Computed values

[CHGNet 0.3.0 (machine-learned potential)] breithauptite (NiSb) [No. 194], (11-20) slab, 7.8 Å thick film: surface energy σ = 0.54 J m⁻²
[WC] MoN4TaW2 [No. 156], (11-20) slab, 7.2 Å thick film (remark: doubtful: it includes the strain energy of another functional's geometry): surface energy σ = 2.92 J m⁻²
[r2SCAN+rVV10] monteponite (CdO), (001) slab, 14.1 Å thick film: surface energy σ = 0.98 J m⁻²; vs experimental value: CdO (Fm-3m): mean surface energy 0.5 J/m² (rough surface enthalpy from heat of dissolution of powder, heat of solution calorimetry)
[SCAN] O4TaY [No. 119], (100) slab, 8.0 Å thick film (remark: doubtful: it includes the strain energy of another functional's geometry): surface energy σ = 0.73 J m⁻²
[DFT-PBEsol] PaSb2 [No. 129], (100) slab, 4.3 Å thick film: surface energy σ = 1.09 J m⁻²
[PET-OMAD-S (machine-learned potential)] delafossite CuInO2 [R-3m], (10-10) surface, 4.8 Å film: surface energy σ = 1.45 J m⁻²
[optB88-vdW] HfMgN2 [No. 122], (110) slab, 6.9 Å thick film (remark: doubtful: it includes the strain energy of another functional's geometry): surface energy σ = 2.03 J m⁻²
[MACE-MPA-0 (machine-learned potential)] stishovite (SiO2) [P42/mnm], (100) surface, 10.5 Å film: surface energy σ = 0.96 J m⁻²; vs experimental value: SiO2 (phase not stated): mean surface energy 0.287 J/m² (surface free energy in vacuo)
[PBE+D3(BJ)] CuZn2As2O8 [P-1], (001) surface, 6.3 Å film (remark: doubtful: it includes the strain energy of another functional's geometry): surface energy σ = 0.43 J m⁻²
[PET-MAD-S 1.6 (machine-learned potential)] MnP-type WP [Pnma], (100) surface, 5.7 Å film: surface energy σ = 2.42 J m⁻²
[MACE-MPA-0 (machine-learned potential)] dhcp Pd [P63/mmc], (10-10) surface, 7.1 Å film: surface energy σ = 1.37 J m⁻²; vs experimental value: Pd (fcc, Fm-3m): mean surface energy 2.1 J/m²
[DFT-PBEsol] ordered Mg0.8Zn0.2O [No. 71], (010) slab, 8.4 Å thick film: surface energy σ = 0.97 J m⁻²
[rigid-ion Morse (force field)] GeSiO4 [P-421m], (100) surface, 6.5 Å film: surface energy σ = 1.90 J m⁻²
[DFT (LDA)] Au [No. 225], (111) slab, 11.7 Å thick film: surface energy σ = 1.14 J m⁻²; vs experimental value: Au (Fm-3m): mean surface energy 1.4 J/m² (solid-vapor)
[PET-MAD-S 1.6 (machine-learned potential)] rock salt HfN, (110) slab, 9.6 Å thick film: surface energy σ = 2.85 J m⁻²
[DFT-PBE] zinc blende GaP [No. 216], (110) slab, 9.6 Å thick film: surface energy σ = 0.75 J m⁻²; vs experimental value: surface energy 1.9 J/m² (zinc-blende, (110) face)